Calculations on hexagonal H2HgLaNi [P63/mmc] with r2SCAN meta-GGA yield a volumetric mass density of 8.99 g/cm^3, a formation energy with respect to competing phases of 36 meV atom⁻¹, an E_coh per atom of 3.22 eV atom⁻¹ and a total density of states (TDOS) at E_F of 0.55 per eV per atom. Calculations on orthorhombic F2La2NiO3 [Cccm] with r2SCAN+U yield a volumetric mass density of 6.60 g/cm^3 and a formation energy with respect to competing phases of 108 meV atom⁻¹. Calculations on tetragonal IKO4 [I41/amd] with r2SCAN meta-GGA yield a volumetric mass density of 3.21 g/cm^3 and an E_coh per atom of 2.95 eV atom⁻¹. When IKO4 (phase not stated) is measured, the density is 3.618 g/cm³ (tetragonal). Calculations on tetragonal AlEu2O6Si [P4/mmm] with r2SCAN meta-GGA yield a volumetric mass density of 7.47 g/cm^3, an E_coh per atom of 6.23 eV atom⁻¹ and a total density of states (TDOS) at E_F of 0.875 per eV per atom. Calculations on orthorhombic AlMnTh [Imma] with r2SCAN meta-GGA yield a volumetric mass density of 8.33 g/cm^3, a formation energy with respect to competing phases of -18 meV atom⁻¹, an E_coh per atom of 4.55 eV atom⁻¹ and a total density of states (TDOS) at E_F of 0.87 per eV per atom. With r2SCAN+U, we obtain for orthorhombic Fe4O12Sr3Y [Amm2] a volumetric mass density of 5.25 g/cm^3, a formation energy with respect to competing phases of 83 meV atom⁻¹ and a total density of states (TDOS) at E_F of 0.11 per eV per atom. With r2SCAN+rVV10, we obtain for trigonal Ga2Mn2Se5 [P-3m1] a volumetric mass density of 5.20 g/cm^3, a formation energy with respect to competing phases of 19 meV atom⁻¹ and an E_coh per atom of 3.73 eV atom⁻¹. With r2SCAN+rVV10, we obtain for AgBi2O2I3 [P21/m] a volumetric mass density of 7.17 g/cm^3, a formation energy with respect to competing phases of 39 meV atom⁻¹, an E_coh per atom of 3.14 eV atom⁻¹ and a total density of states (TDOS) at E_F of 0.04 per eV per atom. Calculations on MoReC [P63mc] with GGA-PBE yield a volumetric mass density of 13.53 g/cm^3, a formation energy with respect to competing phases of 105 meV atom⁻¹, an E_coh per atom of 7.32 eV atom⁻¹ and a total density of states (TDOS) at E_F of 0.80 per eV per atom. Calculations on orthorhombic Hg2Li10S7 [Fmm2] with DFT-LDA yield a volumetric mass density of 3.66 g/cm^3. With r2SCAN+rVV10, we obtain for monoclinic Mn3S3·2H2O [C2] a volumetric mass density of 3.23 g/cm^3, a formation energy with respect to competing phases of 68 meV atom⁻¹ and an E_coh per atom of 3.90 eV atom⁻¹. Calculations on orthorhombic BiEuO4 [Fddd] with r2SCAN+rVV10 yield a volumetric mass density of 8.99 g/cm^3, a formation energy with respect to competing phases of 87 meV atom⁻¹, an E_coh per atom of 4.63 eV atom⁻¹ and a total density of states (TDOS) at E_F of 0.02 per eV per atom.